rev-vdW-DF2 predicts that the reaction 5 MoOCl4(g) + 13/2 Si2H6(g) → Mo5Si3(s) + 5 SiCl4(g) + 5 SiO(g) + 39/2 H2(g) (remark: this method missed its lab check, putting depositions too far uphill) has a ΔE$_{rxn}$ (electronic) of -9.63 eV, a reaction free energy at 200 °C with each gas at 1 bar of -19.77 eV, a reaction free energy at 300 °C with each gas at 1 bar of -21.68 eV and a reaction free energy at 400 °C with each gas at 1 bar of -23.61 eV. r2SCAN+rVV10 predicts that the etch step (*Ge)2(*GeH)Ge(SH) + HBr(g) → (*Ge)2(*GeH)GeBr + H2S(g) (HBr replacing SH) on (SH + H)/Ge(100)-(2×1) (one pair on each dimer, every SH on the same side of the row) (at the Ge initially bonded to S at 2.27 Å and to Ge at 2.45, 2.46 and 2.51 Å, breaking its 2.27 Å bond, 1.28 nm² cell) (remark: this method missed its lab check on barriers) has a ΔE‡ relative to the adsorbed reactants of 0.66 eV, a saddle-point energy relative to the separated-reactant asymptote of 0.26 eV and an E(TS) − E(adsorbed products) of 0.84 eV. HSE06 on r2SCAN geometries gives an O atom (bonded to 2 In and 2 Zn; 3.83 Å from the defect) at interstitial H (charge -1; as a hydroxyl; nearest metals Zn at 2.4 Å, Ga at 2.4 Å, Zn at 2.4 Å, Zn at 2.7 Å and Ga at 3.1 Å) in amorphous In-Ga-Zn oxide (In:Ga:Zn = 2:1:3) (remark: such values missed their lab check; a learned potential made the glass; it may ionize in a larger cell; metals trap two of the electrons, and in HSE06 such forms are almost never as stable as charge +1; the sign means little, as η is near 1) a ¹⁷O QCC (C_Q) of -2.72 MHz. ωB97M-V/SMD//B3LYP-D4 gives the first transition state in the aqueous cleavage of the Si-H bond of SiH2(OH)-H by OH⁻ (3 further explicit waters, etchant at 1 mol/L, associative path; at this point: Si-O forms and H transfer) a Wiberg bond index (WBI) for the Si-H bond to the departing group of 0.89, an IAO partial charge of the central Si of 1.03 e, a leaving-hydrogen IAO charge of -0.21 e and a Wiberg index for the partially formed Si-O bond of 0.15. DFT-r2SCAN predicts that solute As at a Σ = 3 (110) twist boundary in BCC Mo (solute coverage of one atom per 0.84 nm²) (remark: this method missed its lab check) has a ΔE$_{seg}$ for the most stable segregation site, bulk Mo substitutional reference (negative = attractive) of -0.33 eV. DFT-r2SCAN gives an O atom (neighbours Ga at 1.87 Å (which has 4 O), Zn at 2.01 Å (5 O), In at 2.16 Å (5 O); 2.61 Å from the defect) at interstitial H (charge -1; as H on metal; nearest metals Zn at 1.6 Å, Ga at 1.8 Å, In at 2.8 Å, In at 3.1 Å and In at 3.3 Å) in amorphous In-Ga-Zn oxide (In:Ga:Zn = 2:1:2) (remark: such values missed their lab check; a learned potential made the glass; usually not the lowest form at this charge) a ¹⁷O QCC (C_Q) of -4.49 MHz and an electric field gradient asymmetry parameter of 0.89. r2SCAN ΔSCF gives an O atom (of a hydroxyl; neighbours In at 2.16 Å (which has 6 O), In at 2.25 Å (5 O); H at 0.981 Å; 0.98 Å from the defect) at interstitial H (charge +1; as a hydroxyl; nearest metals In at 2.6 Å, In at 2.6 Å, In at 2.6 Å, In at 2.8 Å and In at 3.4 Å) in amorphous ternary oxide containing indium and zinc in a mole ratio of 5 to 1 (remark: a learned potential made the glass; without the cell's charged background, about 0.2 eV higher per unit of positive charge) an O 1s BE shift vs. mean O BE of the defect-free film of 1.29 eV. DFT-r2SCAN gives an In atom (bonded to 4 O; 3.07 Å from the defect) at an O vacancy with one H 3.6 Å away (charge -1; as H on metal; the missing O was bonded to 3 In; the metals nearest to the vacant site are Ga at 1.7 Å, In at 1.7 Å, In at 2.3 Å, In at 3.1 Å and In at 3.1 Å) in amorphous InGaZnO_x (In/Ga/Zn molar ratio 3/1/1) (remark: such values missed their lab check, which had only other elements; a learned potential made the glass; it may ionize in a larger cell; metals trap two of the electrons, and in HSE06 such forms are almost never as stable as charge +1) a ¹¹⁵In quadrupole coupling C_Q (eQV_zz/h) of 261 MHz and an electric field gradient asymmetry parameter of 0.43. DFT-HSE06 gives the Mg$_\text{Si}$–Ge$_\text{Si}$ complex in alpha-quartz SiO$_2$ (charge -1, spin 1/2, about C1 symmetry, nucleus: Mg with 4 O at 1.83 to 1.97 Å, part of the defect, 1.97 Å from the atom with the most spin) (remark: HSE06, which gave the structure, may spread the hole too far) a ²⁵Mg NQCC of 17.4 MHz, an asymmetry parameter η of 0.74, a site spin magnetisation (Voronoi-cell integration) of -0.009 electrons, a s-projected spin magnetization within the atom's PAW sphere of -0.002 electrons, an integrated p spin density inside the atomic PAW sphere of -0.002 electrons and a d-orbital spin population in the atom's PAW sphere of -0.001 electrons. DFT-HSE06 predicts that a Mo$_\text{Al}$ center in 2H-AlN (charge 0, spin 1/2, about Cs symmetry, nucleus: Al with 4 N at 1.86 to 1.90 Å, 3.23 Å from the atom with the most spin, mean of 2 alike) (remark: the ground state is unsure; the isotropic part lacks core polarization) has a ²⁷Al principal hyperfine constant A$_{ii}$ (smallest in magnitude) of 5.66 MHz, an intermediate-magnitude principal component of A(²⁷Al) of 6.09 MHz and an aluminum-27 A-tensor principal value with the largest magnitude of 8.92 MHz. r2SCAN+rVV10 on rev-vdW-DF2 geometries predicts that an ordered monolayer of the thiol C6H6S (R-SH → RS* + ½ H2, R = phenyl) on bare CoSi2(111), ending in a Si-Co-Si trilayer (4.1 molecules per nm², 2 per cell) (remark: not checked against measurements) has an energy change per molecule on reaction of the gas with the uncoated surface (negative if energy is released) of -1.64 eV and a WF of the uncoated surface of 5.34 eV. r2SCAN molecular dynamics gives the P PKA in GaP (F-43m, #216) (4-fold coordinated by Ga, 144 atoms in the cell, 0 K, knock-on direction ≈3° from [100] and 52° from an outward bond vector, Ga atom 4.2 Å ahead and 1.8 Å off that line) a highest kinetic energy reached by any atom except the primary knock-on atom after a recoil of 6.91 eV of 0.8 eV, a highest kinetic energy reached by any atom except the primary knock-on atom after a recoil of 9.95 eV of 1.9 eV, a highest kinetic energy reached by any atom except the primary knock-on atom after a recoil of 11.9 eV of 2.4 eV, a highest kinetic energy reached by any atom except the primary knock-on atom after a recoil of 13.1 eV of 0.8 eV and a highest kinetic energy reached by any atom except the primary knock-on atom after a recoil of 14.3 eV of 0.8 eV. r2SCAN+rVV10 on r2SCAN geometries gives an extra Ca atom in hydrogenated amorphous silicon, with 10% H (charge +2, mean over cells) (remark: not checked against measurements; a learned potential made the glass; a saddle is unconfirmed; a lower path may be missing) a ΔE‡ for 10 Å migration from the lowest-energy site of 2.32 eV. HSE06 on r2SCAN geometries gives a metal with a share of the trapped electrons at an O vacancy (charge 0) in amorphous ternary oxide containing indium and gallium in a mole ratio of 3 to 1 (remark: such values missed their lab check, which had only other elements; a learned potential made the glass; most sites may ionize in a larger cell; some sites aren't minima in HSE06; some sites include a lasting rearrangement of the glass) an absolute value of C_Q(¹¹⁵In), averaged over the 14 sites with 5-fold oxygen coordination of 209 MHz. DFT-HSE06 gives the H$_\text{i}$–Ga$_\text{Hf}$ complex in HfZrO$_4$ (Pc, #7) (polar orthorhombic phase, Hf and Zr in alternate (001) planes, charge -1, spin 1/2, about C1 symmetry, nucleus: Hf with 7 O at 2.05 to 2.25 Å, 3.39 Å from the atom with the most spin) (remark: this charge is never the stable one; the isotropic part lacks core polarization) an isotropic hyperfine coupling constant of ¹⁷⁷Hf of 2.87 MHz and an axial part (A∥ − A$_{iso}$)/2 of the ¹⁷⁷Hf hyperfine tensor of 0.41 MHz. PBEsol ΔSCF on r2SCAN+rVV10 geometries predicts that a C atom (in C2H5; bonded to 2 H and C, and to 3 Ta of the surface) of reacted ZnEt2 (split into C2H5Zn (on Ta) and C2H5 (on Ta)) on bare Ta(110) (coverage 0.81 per nm²) (remark: not checked against measurements; other products may be lower) has a core-level C 1s binding-energy shift (relative to C bonded to 2 H, C and Zn in gaseous ZnEt2, after adding the adsorbate-free surface's work function) of -0.07 eV. r2SCAN + transition-state theory gives interstitial H in amorphous In-Ga-Zn oxide (In:Ga:Zn = 3:1:2) (mean over samples) (remark: a learned potential made the glass; the activation energy is too high, to judge by measurements) a log D (base 10, D in cm²/s) at 100 °C with E$_F$ pinned at the CBM and trapping in the -1 charge state of -17.3, a log D (base 10, D in cm²/s) at 200 °C with E$_F$ pinned at the CBM and trapping in the -1 charge state of -14.0 and a log D (base 10, D in cm²/s) at 300 °C with E$_F$ pinned at the CBM and trapping in the -1 charge state of -11.9. binary-encounter-Bethe (BEB) theory on Hartree-Fock orbitals with an ωB97M-V threshold predicts that gaseous Se(SMe)2 (name: bis(methanethiolato)selenium) (remark: this method missed its lab check) has a peak value of the total electron ionisation cross-section Q$_{ion}$ of 17.2 Å². r2SCAN ΔSCF on r2SCAN+rVV10 geometries predicts that a Si atom (bonded to 2 C and 2 Cl) of intact adsorbed SiMe2Cl2 on pristine (010) facet of Pnma NiSi (smallest lattice constant b) (at a coverage of 0.89/nm²) (remark: not checked against measurements; the thin slab distorts; the surface is metastable, as it has a lower form; at best metastable, as a reacted form is lower) has a core-level Si 2p3/2 binding-energy shift (relative to Si bonded to 2 C and 2 Cl in gaseous SiMe2Cl2, after adding the adsorbate-free surface's work function) of -0.74 eV, an initial-state part of the Si 2p3/2 shift (relative to Si bonded to 2 C and 2 Cl in gaseous SiMe2Cl2, after adding the adsorbate-free surface's work function) of 1.14 eV and a final-state (screening) part of the Si 2p3/2 shift (relative to Si bonded to 2 C and 2 Cl in gaseous SiMe2Cl2, after adding the adsorbate-free surface's work function) of -1.88 eV. transition-state theory on PBEsol gives a single Mo adatom on Al(111) with Ge in a quarter of its top layer (remark: not checked against measurements; the adatom is metastable, as it's lower once it enters or rearranges the surface; functionals disagree on its spin; the added element's arrangement is assumed; the prefactor is assumed, and may be tenfold off) a single-path hopping rate in the most favourable direction at 25 °C of 310000 s⁻¹, a single-path hopping rate in the most favourable direction at 100 °C of 1.1e+07 s⁻¹, a single-path hopping rate in the most favourable direction at 250 °C of 7.5e+08 s⁻¹ and a single-path hopping rate in the most favourable direction at 400 °C of 8.2e+09 s⁻¹. r2SCAN molecular dynamics predicts that the recoil ejection of O from the surface of fluorinated bixbyite Y2O3(111), with 3.1 bridging F per nm² (kick along the outward normal to the O atom, which has 4 O-Y bonds to the surface and lies 1.78 Å below the highest atom, 1.94 nm² cell at 0 K) (remark: not checked against measurements; from the kinematics of one elastic head-on hit from behind, so not a sputtering threshold) has a minimum He projectile energy E$_{min}$ for the threshold recoil of 18.3 eV, a minimum Ne projectile energy E$_{min}$ for the threshold recoil of 11.9 eV, a minimum Ar projectile energy E$_{min}$ for the threshold recoil of 14.3 eV, a minimum Kr projectile energy E$_{min}$ for the threshold recoil of 21.8 eV, a minimum Xe projectile energy E$_{min}$ for the threshold recoil of 30.3 eV and an electron energy at which the maximum energy transfer T$_{max}$ equals the threshold recoil energy of 79.3 keV. r2SCAN+rVV10 predicts that a parallel bilayer of GaSe in AbbA AbbA stacking (under a vertical pressure of 8 GPa, sites lettered from the bottom, anions in capitals) (remark: not checked against measurements) has an energy or enthalpy relative to AbbA BccB stacking of 446.80 meV per unit cell and a vertical distance between the nearest atomic planes of adjacent layers of 3.263 Å. DFT-r2SCAN gives the Ga vacancy plus 2 H near the interface of Al$_2$SiO$_5$ on GaN(0001) (3.5 Å deep in GaN, interface 1, Ga-face (0001) GaN/Al$_2$SiO$_5$) (remark: one site in one model; the defect moves or rebonds away from this site; includes a wider rearrangement of the stack; not checked against measurements) an E$_{bind}$ (positive = bound) referenced to 2 H atoms in vacuum, E$_F$ = (E$_{VBM}$ + E$_{CBM}$)/2 of GaN of 9.19 eV. DD-PBE0 on HSE06 geometries predicts that a Ru$_\text{Al}$ center in corundum (Al$_2$O$_3$) (charge +2, spin 3/2, about C3 symmetry, nucleus: Al with 6 O at 1.80 to 2.08 Å, 2.74 Å from the atom with the most spin) has a ²⁷Al C$_Q$ of 8.77 MHz and a site spin magnetisation (Voronoi-cell integration) of 0.001 electrons.